First-principles data

Crystal & Symmetry & System & Theory & Remark & Result \\
\hline
amorphous Al2O3 with 7.2 OH/nm² & - & reaction [C3H7O]* + MoCl5 → Cl* + [C3H7O]MoCl4 at a full inhibitor layer of isopropanol (bound by iPrOH + OH* → C3H7O* + H2O; 3.6 per nm²), less one molecule per cell,, 1.11 nm² surface unit cell & rev-vdW-DF2//r²SCAN+rVV10 & not checked against measurements; one patch of a glass that a learned potential made; the slab has a lower form & reaction energy (from the separated reactants to the adsorbed products) -1.31 eV; reaction energy (from the separated reactants to the separated products) -0.55 eV \\
trigonal Al3Pt2 & P-3m1 & Pt-Al divacancy & RPBE + transition-state theory with r²SCAN vibrations & the same calculation in r2SCAN missed its lab check on diffusion in compounds; a lower path may exist & log10 of the defect's own diffusion coefficient in cm²/s at 300 °C (in the basal plane) -13.4 \\
Pca2_1 HfO2 (001) slab in vacuum (6 cation layers) & - & [001] polar axis, two-sided NH3 adsorption, 2 per side per 26 Å² cell, sides defined by the as-cut polarization & r²SCAN+rVV10 & not checked against measurements; the film left that phase as it relaxed, and what it became depends on the search & spacing between cation layers 1 and 2 (counted from the polarization's positive face) 2.264 Å; spacing between cation layers 2 and 3 (counted from the polarization's positive face) 2.823 Å; spacing between cation layers 3 and 4 (counted from the polarization's positive face) 2.288 Å; spacing between cation layers 4 and 5 (counted from the polarization's positive face) 2.823 Å; spacing between cation layers 5 and 6 (counted from the polarization's positive face) 2.264 Å \\
wurtzite Al0.67Sc0.33N alloyed with Lu at 4.17% of the cation sites & - & fully relaxed, single Al30Sc16Lu2N48 SQS & r²SCAN+rVV10 & this method missed its lab check & optical permittivity perpendicular to c 5.07; optical permittivity along c 5.31 \\
fcc Al Σ9 (221)[1-10] symmetrical tilt grain boundary with Pb impurity & - & most compressed Al substitutional site, solute coverage 1/0.96 nm⁻² & DFT-r2SCAN & this method missed its lab check & segregation energy from a substitutional site in bulk Al (negative if bound) -0.03 eV \\
HCOOH(ads) → COOH(ads) + H(ads) on the W(110) surface & - & - & harmonic transition-state theory on RPBE//rev-vdW-DF2 & - & log10 of the forward rate constant in s⁻¹ (200 °C) 11.0; log10 of the forward rate constant in s⁻¹ (300 °C) 11.5; log10 of the forward rate constant in s⁻¹ (400 °C) 11.9; log10 of the backward rate constant in s⁻¹ (300 °C, per site at unit coverages) 4.8; log10 of the reaction probability per collision from the gas (300 °C) -0.3 \\
orthorhombic RuSiTi & Ima2 & after r2SCAN structural relaxation, unit cell with c < a < b & PBEsol + Boltzmann transport with a constant mean free path & not checked against measurements & transverse orbital magnetoresistance Δρ/ρ (averaged over three axes, with field times mean free path at 100 T nm) 1.7 %; transverse orbital magnetoresistance Δρ/ρ (averaged over three axes, with field times mean free path at 1000 T nm) 42 %; longitudinal orbital magnetoresistance Δρ/ρ (averaged over three axes, with field times mean free path at 100 T nm) 0.67 %; longitudinal orbital magnetoresistance Δρ/ρ (averaged over three axes, with field times mean free path at 1000 T nm) 14 % \\
amorphous In-Ga-Zn oxide (In:Ga:Zn = 3:1:2) & - & Zn atom (bonded to 4 O at 1.89 to 2.17 Å), defect-free, quenched sample 7 & r²SCAN with semicore states & such values missed their lab check; a learned potential made the glass & quadrupole coupling C_Q of ⁶⁷Zn -25.9 MHz \\
amorphous SiO2 after drying, with exposed, strained Si and a free OH coverage of 1.4 per nm² & - & reaction SiHCl3 → SiHCl2* + Cl* (opening one of the surface's Si-O bonds), 1.45 nm² surface unit cell & rev-vdW-DF2//r²SCAN+rVV10 & not checked against measurements; one patch of a glass that a learned potential made; the slab has a lower form & reaction energy (from the separated reactants to the adsorbed products, with the surface annealed) -1.28 eV \\
α-PbO2-type TiO2 with 2 Bi substituted for Ti and 1 O vacancy per 16 formula units & - & most stable of the configurations tested, unstressed & HSE06 on r²SCAN+rVV10 geometries & the same calculation in r2SCAN+rVV10 missed its lab check; the rutile cell can't hold a distortion that may lower it; the α-PbO2-type cell is partly reconstructed; these methods wrongly put other TiO2 phases below rutile; the α-PbO2-type cell's phonons weren't tested & energy relative to the rutile phase -67.7 meV per formula unit \\
ionizing collision of an electron with a free Si2H5 molecule producing SiH3SiH + H⁺ + 2e & - & - & r²SCAN-D4//ωB97X-D3(BJ) & not checked against measurements & thermochemical threshold energy at 0 K 16.88 eV \\
CH3CH2CH2 adsorbate on an ε-TaN(10-11) slab with N termination & - & - & rev-vdW-DF2 & - & net Bader charge on the adsorbate -0.45 e; work function change on adsorption (one adsorbate per 1.12 nm²) -0.53 eV; highest harmonic wavenumber of the adsorbate 3027 cm-1 \\
clean Mo(110) & - & surface Mo atom (bonded to 10 Mo, and to 2 C of the adsorbate; level with the adsorbate-free surface's top heavy atom) beside the adsorbed product of the step Mo(CO)6 → Mo(CO)5* + CO*, adsorption density 0.89 nm⁻² & RPBE ΔSCF on r²SCAN+rVV10 geometries & its lab check passed, but had no case like this; the product may have lower forms & core-level Mo 3d5/2 binding energy (from the Fermi level, calibrated to one measured line) 227.58 eV; core-level Mo 3d5/2 binding-energy shift (relative to the substrate's own line) -0.32 eV \\
polar orthorhombic (space group No. 29) HfO2 with Zr on 25% of cation sites, the dopants arranged to fill adjacent cation planes normal to c in turn & - & at zero stress, Hf24Zr8O64 supercell without domain walls, tensor axes: 1 long axis, 3 along P (P = 0 in fluorite) & DFT (LDA) & not checked against measurements & piezoelectric constant e33 -1.53 C/m²; piezoelectric constant e31 -1.25 C/m²; piezoelectric constant e32 -1.43 C/m²; piezoelectric constant e15 -0.17 C/m²; piezoelectric constant e24 0.73 C/m² \\
gas-phase reaction NHF2 → NF2 + H & - & - & r²SCAN-D4//PBE0-D3(BJ) & not checked against measurements & bond dissociation enthalpy at 298 K 283.8 kJ/mol \\
BuSH adsorbed on TiN(111), with a full layer of NH in the places of the next N & - & intact molecule, surface coverage 1.08 nm^-2 & vdW-DF2 & not checked against measurements; an idealized termination & adsorption energy (negative if bound) -0.52 eV \\
aqueous cleavage of the Sb-O bond of Sb(OH)2-OSb(OH)2 (a cluster model of the native oxide of a III-V compound of Sb) by H3PO4 & - & plus 3 explicit H2O, etchant conc. 1 M, proceeding associatively & PBE0-D3(BJ)/SMD//B3LYP-D4 & this method missed its lab check & Gibbs energy of the reactant complex relative to the separated reactants (25 °C) 3.4 kJ/mol; Gibbs energy of the first transition state relative to the separated reactants (Sb-O forms and H transfer, 25 °C) 11.4 kJ/mol; Gibbs energy of the intermediate relative to the separated reactants (adduct, 25 °C) -2.0 kJ/mol; Gibbs energy of the product complex relative to the separated reactants (25 °C) 0.5 kJ/mol \\
hydrogenated amorphous carbon (a-C:H, 36 at.% H, C96H54 cell) & - & one NH3 molecule, lowest-energy site in one cell, centered 2.6 Å from the nearest atom of the pristine glass, shortest H–H contact 2.43 Å & r²SCAN+rVV10 & not checked against measurements; the glass is a bond-switching model; for the intact gas, which may also react with the glass & solution energy (from the free gas, negative if bound) -0.58 eV; zero-point correction to the solution energy 0.04 eV \\
cubic Al3Lu & Pm-3m & point defect V_{Al} & RPBE + transition-state theory with r²SCAN vibrations & the same calculation in r2SCAN missed its lab check on diffusion in compounds & log10 of the defect's own diffusion coefficient in cm²/s at 300 °C -8.4 \\
cubic diindium trioxide & - & point defect S_{O}, charge +3, spin 1/2, about C1 symmetry, nucleus: In with 5 O at 2.07 to 2.25 Å and 1 S at 2.63 Å, 2.63 Å from the atom with the most spin & r²SCAN on HSE06 geometries & this charge is never the stable one & quadrupole coupling eQVzz/h of ¹¹⁵In 218 MHz; net spin on the atom (in its Voronoi cell) -0.002 electrons \\
SiClI3 adsorbed on Si-terminated TiSi(210) (axes b < c < a) & - & - & detailed balance with unit sticking on rev-vdW-DF2 & this method missed its lab check on binding energies; an adsorbate has partly split; some starts fell apart, so it may be short-lived & log10 of the desorption rate constant in s⁻¹ (200 °C) -7.5; log10 of the desorption rate constant in s⁻¹ (300 °C) -3.4; log10 of the desorption rate constant in s⁻¹ (400 °C) -0.5 \\
adsorbed CCHCC on Ru(10-15) & - & - & rev-vdW-DF2 & - & net Bader charge on the adsorbate -1.19 e; work function change on adsorption (one adsorbate per 1.35 nm²) -0.05 eV; highest harmonic wavenumber of the adsorbate 3029 cm-1 \\
reaction Al(C2H5)3Br* + TaBr4* → Al(C2H5)2Br* + Ta(C2H5)Br4* on the Al-terminated Al3Ta(110) surface & - & - & r²SCAN+rVV10//rev-vdW-DF2 & this method puts whole depositions too far uphill & reaction energy (each species adsorbed separately) 0.08 eV \\
OH⁻ formation from RuO(OH) by gas-phase DEA with loss of neutral RuO & - & - & ωB97M-V//ωB97X-D3(BJ) & not checked against measurements; a ground state's spin is unsure & thermochemical threshold energy at 0 K 2.16 eV \\